Simulation summary

Compound  Symmetry  Case  Method  Remark  Result
amorphous Ga2O3  -  O atom (bonded to 3 Ga; 2.67 Å from the defect) at an O vacancy holding one H (charge +1; as H on metal; the missing O was bonded to 3 Ga; nearest metals Ga at 2.0 Å, Ga at 2.0 Å, Ga at 2.2 Å, Ga at 3.1 Å and Ga at 3.3 Å)  DFT (r2SCAN)  not checked against measurements; a learned potential made the glass; without the cell's charged background, about 0.2 eV higher per unit of positive charge; with the core hole its sign may differ  initial-state O 1s binding-energy shift (relative to its element's mean in the defect-free film) 0.56 eV; initial-state O 1s binding-energy shift (relative to the same atom without the defect) 0.10 eV
the reaction CH3OH* → CH3O* + H* on Ir(111) precovered with 2.5 Me-amd per nm²  -  1.61 nm² cell, Me-amd: N,N'-dimethylacetamidinate  RPBE//rev-vdW-DF2  it binds differently on the clean surface; the clean surface's cell may differ in width  energy of the transition state less that on the clean surface, both relative to the gas 0.11 eV
amorphous oxide of Ga and Zn in the atomic ratio 2:1  -  O atom (bonded to 2 Ga and 1 Zn at 1.83 to 2.12 Å), quenched sample no. 6, free of defects  LAK on r²SCAN geometries  such values missed their lab check; a learned potential made the glass  quadrupole coupling C_Q of ¹⁷O 3.74 MHz
TS2 for H3O⁺-promoted hydrolytic cleavage of the Al–P bond of AlCl2(H2O)–PH2, a cluster model of AlP, in water  -  3 further explicit waters, etchant at 1 mol/L, hydrolysis; at this point: Al-P breaks  B3LYP-D4/C-PCM  the vibrations don't confirm a saddle  Al-P distance (bond to the leaving group) 3.180 Å; magnitude of the imaginary frequency 26 cm-1
amorphous In-Ga-Zn-O (In:Ga:Zn = 1:2:1)  -  O atom (bonded to 2 Ga and 1 Zn; 3.58 Å from the defect) at interstitial H (charge +1; as a hydroxyl; nearest metals Zn at 2.3 Å, In at 2.4 Å, Ga at 2.6 Å, In at 2.6 Å and Ga at 2.8 Å)  DFT (r2SCAN)  not checked against measurements; a learned potential made the glass; without the cell's charged background, about 0.2 eV higher per unit of positive charge; with the core hole its sign may differ  initial-state O 1s binding-energy shift (relative to its element's mean in the defect-free film) 0.43 eV; initial-state O 1s binding-energy shift (relative to the same atom without the defect) 0.03 eV
cleavage of the Si–Si bond in the Si cluster model SiH(SiH3)2-SiH3 by aqueous HF2⁻  -  1 M etchant, 4 more waters treated explicitly, associative channel  ωB97M-V/SMD//B3LYP-D4  this method missed its lab check; the change with temperature is unreliable  Gibbs energy barrier at 80 °C (largest rise from the reactants or any minimum reached first) 130.1 kJ/mol; log10 of the Eyring rate per bond in s⁻¹ (80 °C, 1 mol/L of etchant) -6.4
Nb4N3  #139  iridium diffusing by the vacancy mechanism, substituting for Nb, as a complex with a vacant Nb site  DFT (r2SCAN)  not checked against measurements; activation energies built on it missed their lab check  migration barrier (within the (001) plane) 3.74 eV; upper bound on the migration barrier (in all three dimensions) 4.07 eV; top of the highest hop in which the guest moves (above the lowest guest-vacancy pair) 2.30 eV
H-precovered InN(000-1)  -  reaction GaCl3(g) + H* → GaCl2* + HCl(g) (exchange with a surface group; the molecule's Cl atom bonds to the surface group's H atom, and the rest of the molecule stays on the surface) at a surface N atom, θ_H = 0.75 ML, cell area 1.30 nm²  r²SCAN+rVV10  not checked against measurements; the saddle may be that of another motion  activation barrier (from the adsorbed state) 2.99 eV; transition-state energy (relative to the separated reactants) -0.54 eV; reverse barrier (from an intermediate) 0.31 eV; overall barrier (largest rise from any state to a later one, desorption included) 3.26 eV
MgO  Fm-3m  N on O's site next to N on O's site, charge -1, spin 1/2, about D2h symmetry, nucleus: O with 6 Mg at 2.10 to 2.13 Å, 3.01 Å from the atom with the most spin, mean of 2 alike  hybrid DFT (HSE06)  -  principal ¹⁷O hyperfine value (smallest in size) -3.25 MHz; principal ¹⁷O hyperfine value (middle in size) -3.27 MHz; principal ¹⁷O hyperfine value (largest in size) -13.4 MHz; core-polarization part of the isotropic ¹⁷O hyperfine coupling 2.65 MHz
α-cristobalite SiO2(101) with a single-silanol density of 4.9 nm⁻²  -  band of the O-H stretch of OH bonded to Hf (the higher in wavenumber of 2 such; one mode per cell) at the reacting site after the step Hf-O-H* + SiMe3(NMe2) → Hf-O-SiMe3* + HNMe2 (earlier: HfCl4 binds at O-H and loses Cl as HCl, then H2O replaces the grafted group's Cl with OH, releasing HCl (three times)), slab model with a cell area of 1.6 nm²  r²SCAN+rVV10  not checked against measurements; the product may have lower forms  infrared intensity (per cell, field normal to the surface) 2.3 km/mol
wurtzite GaN  -  gallium-site palladium, charge +1, spin 1, about C3v symmetry, nucleus: N with 1 Pd at 1.97 Å and 3 Ga at 2.00 Å, 1.97 Å from the atom with the most spin  hybrid DFT (HSE06)  -  principal ¹⁴N hyperfine value (smallest in size) -2.70 MHz; principal ¹⁴N hyperfine value (middle in size) 3.20 MHz; principal ¹⁴N hyperfine value (largest in size) 3.20 MHz; core-polarization part of the isotropic ¹⁴N hyperfine coupling -0.06 MHz
gas-phase dissociative ionization e⁻ + Sn(tBu)(NMe2)3 → Sn(tBu)(NMe2)2 + NMe2⁺ (rearranged) + 2 e⁻  -  -  ωB97M-V//ωB97X-D3(BJ)  not checked against measurements  thermochemical threshold energy at 0 K 8.25 eV
Ta  Im-3m  Ag migration by the vacancy mechanism, path: the lowest for long-range travel, on Ta's site, paired with a vacancy of Ta  DFT-PBEsol  this method missed its lab check  migration volume (positive if pressure raises the barrier) 1.6 Å³; slope of the migration barrier with tensile biaxial strain in the (110) plane (minimum over orientations) -59 meV/%; slope of the migration barrier with tensile biaxial strain in the (110) plane (maximum over orientations) 19 meV/%; slope of the migration barrier with tensile strain under uniaxial stress along [100] -6 meV/%
3C-SiC  F-43m  vacancy of C, net spin 1 μB at charge +1 and 0 μB at charge 0  DFT (r2SCAN)  such barriers missed their lab check, and real ones can be far lower  classical capture barrier from the configuration-coordinate curves (electron capture at charge +1) 0.07 eV; Marcus capture barrier (electron capture at charge +1) 0.07 eV; Marcus capture barrier (hole capture at charge 0) 0.35 eV
Ag₁ on 1.5% biaxially strained (tensile) monolayer WSe2  -  -  r²SCAN+rVV10  -  distance to the nearest Se atom (at the easiest hop's saddle) 2.79 Å; height above the clean surface's outermost atom (at the easiest hop's saddle) 2.22 Å; Bader charge (at the easiest hop's saddle) 0.11 e; magnitude of its Hirshfeld spin moment (at the easiest hop's saddle) 0.59 μB
cuprite (Cu2O)  -  copper monovacancy, net spin moment: 1 μB for charge 0, 0 μB for charge -1, metastable defect configuration for charge 0  HISS  such values missed their lab check  relaxation energy (charge 0, from the geometry of charge -1) 0.10 eV; Huang Rhys factor (charge 0, from the geometry of charge -1) 5.4; effective phonon energy (charge 0, along the 0/-1 configuration coordinate) 14 meV; relaxation energy (charge -1, from the geometry of charge 0) 0.11 eV; Huang Rhys factor (charge -1, from the geometry of charge 0) 6.1; effective phonon energy (charge -1, along the 0/-1 configuration coordinate) 14 meV